{"compound": "amorphous oxide of In and Ga in the atomic ratio 1:1", "system": "Ga atom (neighbours O at 1.82, 1.86, 1.92 and 1.93 Å; nearest metal Ga at 2.93 Å; 1.76 Å from the defect) at an O vacancy (charge +1; the missing O was bonded to 3 Ga; nearest metals Ga at 1.8 Å, Ga at 2.0 Å, Ga at 2.5 Å, In at 3.4 Å and Ga at 3.9 Å)", "method": "r2SCAN meta-GGA", "remark": "a learned potential made the glass; it may ionize in a larger cell; this form is never the stable one in HSE06", "s-orbital spin population in the atom's PAW sphere [electrons]": 0.005, "p-orbital spin population in the atom's PAW sphere [electrons]": 0.005, "d spin density integrated over the atom's PAW sphere [electrons]": 0.003}
{"compound": "(2×1)-O/W(110) with 1/2 ML of O at 3-fold sites", "system": "reaction MoF6 → MoF5* + F*, cell footprint 1.13 nm², gas pressure set to 10 Pa", "method": "transition-state theory on optB88-vdW//r²SCAN+rVV10", "remark": "r2SCAN+rVV10 missed its lab check on sticking probabilities; other bonds change too", "lg(k_rev/s⁻¹), T = 250 °C": 11.3}
{"compound": "wurtzite AlN with Ca on 25% of the cation sites and Ta on 12.5% of the cation sites", "system": "stress-free, one quasi-random Al30Ca12Ta6N48 cell, single domain", "method": "r²SCAN+rVV10", "clamped-ion piezoelectric coefficient e33 [C/m2]": -0.45, "e33^int [C/m2]": 2.64, "unrelaxed-ion elastic constant C33 [GPa]": 359}
{"compound": "gas-phase ion-pair formation e⁻ + SbH2Et → SbH2⁻ + C2H5⁺ + e⁻", "method": "CCSD(T)//ωB97X-D3(BJ)", "remark": "not checked against measurements", "thermodynamic threshold (T = 0 K) [eV]": 9.00}
{"compound": "Mo(110)/monoclinic HfO₂(010)/Mo(110) with an excess of 5.6 O atoms nm⁻²", "system": "Hf atom (bonded to 6 O at 2.02 to 2.19 Å and 1 Mo at 3.65 Å; 2.0 Å from the defect's centre; 3.1 Å into the monoclinic HfO2(010) from the electrode's outer plane) at an O vacancy (1.9 Å into the monoclinic HfO2(010) from the electrode's outer plane) in a stack", "method": "PBEsol ΔSCF on r²SCAN geometries", "remark": "atoms' shifts narrowly missed their lab check; one small model of the interface; a final state screened by an electron from the metal, up to 1 eV under the poorly screened one; the frozen core made Hf's shifts 21% too large in test molecules", "Hf 4f binding energy shift with respect to the same atom without the defect [eV]": -0.05, "initial-state part of the defect-induced Hf 4f BE shift (same atom, with vs. without the defect) [eV]": 0.27, "Hf 4f chemical shift due to final-state effects, relative to the same atom in the defect-free system [eV]": -0.32}
{"compound": "dissociation of gaseous IrF₂(OH)⁺ into IrF(OH) and F⁺", "method": "ωB97M-V//ωB97X-D3(BJ)", "remark": "not checked against measurements", "energy of dissociation at 0 K [eV]": 10.91}
{"compound": "HfO₂:(Lu,Ta) in the polar Pca2₁ phase, on 12.5% and 12.5% of cation sites respectively", "system": "no applied stress, one SQS realization with cell contents Hf₂₄Lu₄Ta₄O₆₄", "method": "DFT (PBEsol)", "remark": "not checked against measurements", "theoretical energy band gap (counting any defect levels) [eV]": 3.54}
{"compound": "aniline adsorbed on amorphous SiO2 with 4.1 F per nm²", "system": "coverage 0.69 per nm², intact", "method": "r²SCAN+rVV10", "remark": "one small patch, and a learned potential made the glass; the surface is metastable, as it has a lower form", "minimum nonbonded H(ads)···F(surf) distance [Å]": 2.29}
{"compound": "hexagonal La2O3", "space_group": "P-3m1", "system": "interstitial H next to interstitial O, charge 0, spin 1/2, about Cs symmetry, nucleus: O with 1 O at 2.02 Å and 4 La at 2.32 to 2.54 Å, with the most spin", "method": "r²SCAN on HSE06 geometries", "remark": "this charge is never the stable one; in a test radical the isotropic part was over 25% off the all-electron value", "isotropic ¹⁷O HFCC [MHz]": -120, "axial component of the ¹⁷O hyperfine tensor, (A∥ − A_iso)/2 [MHz]": -78.1}
{"compound": "diamond cubic elemental silicon", "space_group": "Fd-3m, #227", "system": "Al–Al complex (Al(Si)–Al(Si)), charge -1, spin 1/2, about D3d symmetry, nucleus: Si with 4 Si at 2.36 Å, 4.37 Å from the atom with the most spin, mean of 6 alike", "method": "HSE06 hybrid DFT", "site spin magnetisation (Voronoi-cell integration) [electrons]": -0.001}
{"compound": "single W atom on freestanding pristine hexagonal bilayer SiO₂", "method": "r²SCAN+rVV10", "remark": "not checked against measurements; the top is a crossing of two electronic states; a lower site may be missing; assumes that the spin changes freely", "ΔE‡ for passage through the sheet from the most stable site [eV]": 1.94}
{"compound": "gas-phase dissociative electron attachment e⁻ + NiCpF → NiF⁻ + Cp", "method": "r²SCAN-D4//ωB97X-D3(BJ)", "remark": "not checked against measurements; a ground state's spin is unsure", "thermodynamic threshold (T = 0 K) [eV]": 2.27}
{"compound": "monoclinic zirconium(IV) oxide", "space_group": "P2₁/c, #14", "system": "S on the O site (S(O)), 3-fold Zr-coordinated O site, mean distance 2.09 Å, total magnetic moment 1 μB for q = +1 and 0 μB for q = 0", "method": "DD-r²SCAN", "remark": "it has rearranged away from the named sites; one charge is never the lowest (negative U)", "ε(+/0) − Ev [eV]": 1.94, "Ec − ε(+/0) [eV]": 4.07}
{"compound": "wurtzite gallium mononitride", "system": "interstitial N (Nᵢ), charge 0, Cs symmetry, local vibrational mode: the highest of 4, mainly a stretch of N-N", "method": "RPBE at r²SCAN's lattice", "mode frequency (harmonic) [1/cm]": 1245}
{"compound": "ordered Ge₀.₂₅Si₀.₇₅", "space_group": "P-4m2, #115", "system": "Au at an interstitial site (Auᵢ), chemically ordered alloy", "method": "G0W0@r²SCAN + r²SCAN relaxation energies", "remark": "a lower state may be missing; spin-orbit coupling matters here, and is left out; less sure for a partly filled d or f shell; a charge may not be stable; not converged with the cell's size; not checked against measurements", "ε(+/0) − Ev [eV]": 0.78, "ε(0/−) − Ev [eV]": 0.88}
{"compound": "gaseous GaH3(PH3)⁺", "system": "doublet, in loosely held pieces, cation of: trihydrido(phosphine)gallium", "method": "ωB97X-D3(BJ)", "charge on the Ga atom from Hirshfeld population analysis (HPA) [e]": 0.46, "Hirshfeld ρs(Ga)": 0.71}